| Formula | Space group | System | Method | Remark | Result |
|---|---|---|---|---|---|
| amorphous In-Ga-Zn oxide (In:Ga:Zn = 4:1:1) | - | In atom (bonded to 5 O; to 6 O without the defect; 2.44 Å from the defect) at an O vacancy (charge +2; the missing O was bonded to 3 In and 1 Zn; nearest metals In at 2.4 Å, In at 2.4 Å, In at 2.5 Å, Zn at 2.5 Å and Zn at 3.2 Å) | LAK on r²SCAN geometries | such values missed their lab check, which had only other elements; a learned potential made the glass | indium-115 quadrupolar coupling C_Q -102 MHz |
| Te-site Mo in free-standing 2H-MoTe2 single layer | - | - | r²SCAN+rVV10 + SOC | such values missed their lab check | transition level ε(2+/1+) measured from the VBM -0.61 eV; transition level ε(2+/1+) measured down from the CBM 1.65 eV; (+2/+1) charge transition level relative to the vacuum level -5.56 eV; transition level ε(1+/0) measured from the VBM 0.04 eV; transition level ε(1+/0) measured down from the CBM 1.00 eV; (+1/0) charge transition level relative to the vacuum level -4.91 eV |
| AlN(0001), with OH on three in four of the top Al atoms and H2O on the rest | - | band of the O-H stretch of hydrogen-bonded OH2 bonded to Al (the highest in wavenumber of 6 such; one mode per cell), 1.0 nm² cell | PBEsol | not checked against measurements; the slab has an unscreened polarization field | per-cell infrared absorption intensity for light polarized normal to the surface 2.9 km/mol |
| *CH3CHCHC → *CH3CCHC + *H over Co(0001) | - | - | harmonic transition-state theory on optB88-vdW//rev-vdW-DF2 | the same calculation in rev-vdW-DF2 missed its lab check on barriers | base-10 logarithm of the forward reaction rate constant in s⁻¹ at 200 °C 9.0; base-10 logarithm of the forward reaction rate constant in s⁻¹ at 300 °C 9.8; base-10 logarithm of the forward reaction rate constant in s⁻¹ at 400 °C 10.3; log10 of the reverse reaction rate per site in s⁻¹ at unit coverages and 300 °C 8.9 |
| NH2/NiSi(010) adlayer (Ni/Si-terminated substrate, axes b < a < c) | - | surface cell area 1.16 nm² | rev-vdW-DF2 | not checked against measurements; the surface itself rearranges; at best metastable in rev-vdW-DF2; the program warned about an electronic state; may be far too high, as forms that rebuild the surface were set aside | average formation energy per adsorbed species at 13.9 per square nanometre, relative to NH3 and H2 in the gas phase -0.16 eV |
| α-cristobalite SiO2(101) with 4.9 single silanols per nm² | - | band of the O-H stretch of weakly hydrogen-bonded OH bonded to Si (the lower in wavenumber of 2 such; one mode per cell) at the reacting site after the step Hf-O-H* + ZrCl4 → Hf-O-ZrCl3* + HCl (earlier: HfCl4 binds at O-H and loses Cl as HCl, then H2O replaces the grafted group's Cl with OH, releasing HCl (three times)), 1.6 nm² cell | PBEsol | such values missed their lab check in r2SCAN+rVV10; the product may have lower forms | harmonic frequency ω 3391 cm⁻¹ |
| β-Ga2O3 | - | zirconium-on-gallium substitution (ZrGa), octahedral Ga site, +1 charge state, phonon-carrier scattering neglected, defect concentration 1×10²⁰ cm⁻³, 300 K, RTA | HSE06 (partly with r²SCAN force constants) + T-matrix and Boltzmann transport | the same calculation in r2SCAN missed its lab check on dopants that give free carriers; the defect's scattering is probably a little low | frequency below which phonons contribute 50% of κL 2.1 THz; phonon mean-free-path threshold below which 50% of heat conduction occurs 72 nm |
| zincblende GaAs | F-43m | fluorine-on-arsenic substitution (FAs), net charge +2 e | r2SCAN | such values missed their lab check, which had only other elements; one k-point can split like atoms by about 0.3 eV | average change in gallium 2p binding energy from its perfect-crystal value for 2 atoms 2.1 Å from the defect center (initial-state approximation) 1.10 eV; average change in gallium 2p binding energy from its perfect-crystal value for 2 atoms 3.5 Å from the defect center (initial-state approximation) 1.09 eV; average change in gallium 2p binding energy from its perfect-crystal value for 2 atoms 4.1 Å from the defect center (initial-state approximation) 0.31 eV; Ga 2p XPS binding energy shift from the pristine host (initial-state approximation, one atom 4.6 Å away from the defect center) 0.41 eV |
| antipolar o-HfO2 (Pbca) with Ce substituted at 6.25% of the cation sites | - | epitaxial constraint: polar phase (111), biaxial strain 0%, orientation of lowest energy for this phase, 1 SQS, Hf30Ce2O64 | LDA | not checked against measurements | shortest pseudocubic lattice parameter 4.993 Å; median of the three pseudocubic lattice parameters 5.026 Å; largest pseudocubic lattice parameter 5.193 Å |
| interstitial C at the asymmetric 70° grain boundary (10 -6 -4 1)/(8 -6 -2 -9) in hcp Ru | - | site ranked 39 of 94 from the most stable by a learned potential, 0.99 solute atoms per nm² | PBEsol + Landauer transport | the same calculation in r2SCAN missed its lab check on pure metals' clean boundaries | solute contribution to the specific grain boundary resistance 0.055 fΩ m²; RA product 0.818 fΩ m²; average probability that an electron coming from the (10 -6 -4 1) grain is reflected 53.4 %; average probability that an electron coming from the (8 -6 -2 -9) grain is reflected 59.0 %; Landauer conductance per unit area 0.6876 ×10¹⁵ S/m² |
| amorphous oxide of Ga and Zn in the atomic ratio 1:1 | - | Ga atom (bonded to 4 O; 3.30 Å from the defect) (the higher in coupling of 2 such) at an O vacancy (charge 0; the missing O was bonded to 1 Ga and 3 Zn; nearest metals Zn at 1.5 Å, Ga at 1.7 Å, Zn at 1.8 Å, Zn at 2.5 Å and Ga at 3.3 Å) | HSE06 on r²SCAN geometries | such values missed their lab check; a learned potential made the glass; the sign means little, as η is near 1 | ⁷¹Ga quadrupolar coupling constant C_Q -21.0 MHz |
| layered hexagonal (held flat) AlN with Y on 16.7% of the cation sites, with the dopants filling adjacent basal planes in turn | - | stress-free, Al40Y8N48 cell | HSE06 on r²SCAN+rVV10 geometries | not checked against measurements | valence band offset relative to the wurtzite phase (anion-aligned) 0.51 eV; conduction-band offset relative to the wurtzite phase, aligned at the anions 0.14 eV |